Simulation summary

1. amorphous InGaZnO4 of low density (4.75 g/cm³), O atom (bonded to 1 In, 1 Ga and 2 Zn; 2.64 Å from the defect) at an O vacancy holding two H (charge 0; as two H on metals; the missing O was bonded to 2 In, 1 Ga and 1 Zn; nearest metals In at 2.0 Å, Ga at 2.3 Å, In at 2.5 Å, Zn at 2.5 Å and Zn at 3.4 Å): r2SCAN (remark: such values missed their lab check; a learned potential made the glass) quadrupole coupling C_Q of ¹⁷O -2.64 MHz, field-gradient asymmetry η 0.83